Simulation summary

According to DD-RSH-CAM with spin-orbit coupling, Mg₂HgTe₃ (space group Cc) has a calculated energy band gap of 2.21 eV.
At the r2SCANh level, Ca₂SiB₂O₇ (space group P-42₁m) shows a calculated energy band gap of 7.55 eV.
According to G0W0 with spin-orbit coupling, Bi₃O₂S₃ (space group I4/mmm) has a calculated energy band gap of 0.60 eV.
At the HSE level, Li₈TaO₆ (space group P-1) shows a calculated energy band gap of 1.72 eV.
According to HSE, SbCl₅ (space group P6₃/mmc) has a calculated energy band gap of 2.64 eV.
According to HSE, SiC₂N₆H₁₂F₆ (space group C2/m) has a calculated energy band gap of 6.76 eV.
According to an optimally tuned hybrid with spin-orbit coupling, Ba(SH)Br (space group P6₃mc) has a calculated energy band gap of 6.24 eV.
According to HSE, Ti₂Sn₃O₁₀ (space group Cmm2) has a calculated energy band gap of 3.59 eV.